DFT results

Q: What does r2SCAN+rVV10 give for non-polar orthorhombic HfO2 (space group Pbcn) doped with 18.8 cat.% Sb and charge-balanced by oxygen vacancies on 4.69% of oxygen sites (zero external stress, random alloy modelled by one Hf26Sb6O61 SQS) (remark: not checked against measurements)?
A: The shortest edge of the pseudocubic cell is 4.984 Å, the middle edge of the pseudocubic cell is 5.198 Å and the longest edge of the pseudocubic cell is 5.589 Å.

Task: estimate the PBEsol result for the P21/c phase of HfO2 (epitaxially strained to the (111) plane of the polar phase at -2% biaxial strain, in its own lowest-energy orientation) (remark: not checked against measurements; the monoclinic phase is strongly distorted).
Answer: shortest edge of the pseudocubic cell 5.019 Å, middle edge of the pseudocubic cell 5.140 Å and longest edge of the pseudocubic cell 5.343 Å

Q: What does r2SCAN give for P42/nmc-phase HfO2 with 12.5% La and 6.25% Ti cation substitution, compensated by vacancies on 3.12% of the O sites (zero external stress, random alloy modelled by one Hf26La4Ti2O62 SQS) (remark: not checked against measurements; the tetragonal cell is distorted, and is tetragonal only on average)?
A: The shortest edge of the pseudocubic cell is 5.143 Å, the middle edge of the pseudocubic cell is 5.169 Å and the longest edge of the pseudocubic cell is 5.184 Å.

Q: What does LDA give for Sr-doped monoclinic HfO2 (P21/c) with Sr on 3.12% of cation sites and charge-compensating vacancies on 1.56% of O sites (-2% biaxial strain relative to the polar phase's (111) plane, lowest-energy orientation for this phase, one Hf31SrO63 SQS cell) (remark: not checked against measurements; the monoclinic phase is strongly distorted)?
A: The shortest edge of the pseudocubic cell is 4.997 Å, the middle edge of the pseudocubic cell is 5.091 Å and the longest edge of the pseudocubic cell is 5.280 Å.

Task: estimate the r2SCAN result for charge-compensated Gd-doped tetragonal Hf0.5Zr0.5O2 (P42/nmc) with Gd on 6.25% of cation sites and vacancies on 1.56% of O sites (-2% biaxial strain relative to the polar phase's (001) plane, lowest-energy orientation for this phase, one Hf15Zr15Gd2O63 SQS cell) (remark: not checked against measurements; the tetragonal cell has distorted in this method).
Answer: shortest edge of the pseudocubic cell 4.969 Å, middle edge of the pseudocubic cell 5.178 Å and longest edge of the pseudocubic cell 5.240 Å

Task: estimate the PBEsol result for antipolar orthorhombic (Pbca) Hf0.5Zr0.5O2 with Sn on 12.5% of the cation sites (stress-free, one quasi-random Hf14Zr14Sn4O64 cell) (remark: not checked against measurements).
Answer: shortest edge of the pseudocubic cell 5.008 Å, middle edge of the pseudocubic cell 5.061 Å and longest edge of the pseudocubic cell 5.229 Å

Q: What does PBEsol give for Lu-doped monoclinic ZrO2 (P21/c) with Lu on 18.8% of cation sites and charge-compensating vacancies on 4.69% of O sites (zero external stress, random alloy modelled by one Zr26Lu6O61 SQS) (remark: not checked against measurements; the monoclinic phase is strongly distorted)?
A: The shortest edge of the pseudocubic cell is 5.182 Å, the middle edge of the pseudocubic cell is 5.189 Å and the longest edge of the pseudocubic cell is 5.317 Å.

Task: estimate the r2SCAN+rVV10 result for the P21/c phase of ZrO2 (epitaxially strained to the (101) plane of the polar phase at -2% biaxial strain, in its own lowest-energy orientation) (remark: not checked against measurements; the monoclinic phase is strongly distorted).
Answer: shortest edge of the pseudocubic cell 4.960 Å, middle edge of the pseudocubic cell 5.210 Å and longest edge of the pseudocubic cell 5.480 Å

Q: What does r2SCAN give for HfO2 + 37.5 at.% Ti (cation basis), orthorhombic Pbca, antipolar (zero external stress, random alloy modelled by one Hf20Ti12O64 SQS) (remark: not checked against measurements)?
A: The shortest edge of the pseudocubic cell is 4.888 Å, the middle edge of the pseudocubic cell is 4.972 Å and the longest edge of the pseudocubic cell is 5.134 Å.

Q: What does r2SCAN+rVV10 give for silicon-doped ZrO2 in the polar Pca2_1 phase, Si on 6.25% of cation sites (-2% biaxial strain relative to the polar phase's (111) plane, lowest-energy orientation for this phase, one Zr30Si2O64 SQS cell) (remark: not checked against measurements; the best-oriented polar phase is strongly distorted)?
A: The shortest edge of the pseudocubic cell is 5.016 Å, the middle edge of the pseudocubic cell is 5.038 Å and the longest edge of the pseudocubic cell is 5.264 Å.

Q: What does PBEsol give for ZrO2 + 12.5 at.% Ce (cation basis), orthorhombic Pbca, antipolar (zero external stress, random alloy modelled by one Zr28Ce4O64 SQS)?
A: The shortest edge of the pseudocubic cell is 5.080 Å, the middle edge of the pseudocubic cell is 5.124 Å and the longest edge of the pseudocubic cell is 5.280 Å.

Q: What does PBEsol give for non-polar orthorhombic (Pbcn) Hf0.5Zr0.5O2 (stress-free, one quasi-random Hf16Zr16O64 cell)?
A: The shortest edge of the pseudocubic cell is 4.944 Å, the middle edge of the pseudocubic cell is 5.199 Å and the longest edge of the pseudocubic cell is 5.697 Å.